DFT results

Gd3SnN [Pm-3m]
functional: HSE06
net magnetization: 4.41 μ_B/atom

PtFe<sub>2</sub> [C2/m, No. 12], P = 3 GPa
functional: MGGAC
net magnetization: 2.07 μ_B/atom

Co7Ag [P-6m2]
functional: SOGGA
net magnetization: 1.43 μ_B/atom

CoPt2 [I4/mmm], +1% biaxial strain in the (001) plane
functional: r²SCAN
net magnetization: 0.92 μ_B/atom

In2CuVS4 [Amm2]
functional: r²SCAN
net magnetization: 0.25 μ_B/atom

Pt<sub>6</sub>MoCr [P-6m2, No. 187]
functional: LDA
net magnetization: 0.33 μ_B/atom

MnBeSe2 [P-4m2], spins parallel
functional: LDA
net magnetization: 1.25 μ_B/atom

CoRb<sub>2</sub>F<sub>6</sub> [Fm-3m, No. 225]
functional: HSE06
net magnetization: 0.11 μ_B/atom

CrTi<sub>4</sub>N<sub>4</sub> [I4/m, No. 87], biaxial ε<sub>∥</sub> = +3.6%, (001) plane
functional: PBEsol
net magnetization: 0.14 μ_B/atom

W2V2STe7 [P3m1], +2% biaxial strain in the (0001) plane, other dimensions held
functional: HSE06
net magnetization: 0.17 μ_B/atom

ZnPt<sub>4</sub>Co [P4/mmm, No. 123]
functional: r²SCAN
net magnetization: 0.48 μ_B/atom

AmSb (americium antimonide) [R-3m, No. 166]
functional: HSE06
net magnetization: 0.00 μ_B/atom

Ti2MnFe [P4/mmm], P4/mmm order with 67% unlike pairs
functional: r²SCAN
remark: doubtful
net magnetization: 0.17 μ_B/atom

GaPd<sub>8</sub>Ni<sub>2</sub> [C2/m, No. 12]
functional: BEEF-vdW
net magnetization: 0.25 μ_B/atom

alpha-manganese sulfate, biaxial ε<sub>∥</sub> = -3.6%, (001) plane
functional: PBEsol
net magnetization: 0.83 μ_B/atom

CrNbF<sub>6</sub> [P4/mmm, No. 123]
functional: PBEsol
net magnetization: 0.50 μ_B/atom

ZnEu<sub>2</sub>H<sub>6</sub> [P-3m1, No. 164]
functional: r²SCAN
net magnetization: 1.55 μ_B/atom

Ni<sub>5</sub>Pd<sub>2</sub>Fe [I4/mmm, No. 139], P = 1.5 GPa
functional: PBEsol
net magnetization: 0.79 μ_B/atom

CuF<sub>2</sub> (copper(II) fluoride) [Cmce, No. 64]
functional: LDA
remark: not the ground state
net magnetization: 0.20 μ_B/atom

Mn2Fe4CoNi5 [Pmm2], +1% uniaxial strain along [010], other dimensions held
functional: PBEsol
net magnetization: 1.23 μ_B/atom

MnO [R-3m], -2.4% biaxial strain in the (0001) plane
functional: r²SCAN
net magnetization: 0.00 μ_B/atom

ReHfSe<sub>3</sub>Te [P3m1, No. 156]
functional: HSE06
net magnetization: 0.47 μ_B/atom

Cu<sub>4</sub>CoW [F-43m, No. 216]
functional: rMS-RPBEl
net magnetization: 0.17 μ_B/atom

FeGe2 [I4/mcm], +3% shear strain between [110] and [001]
functional: PBEsol
net magnetization: 0.36 μ_B/atom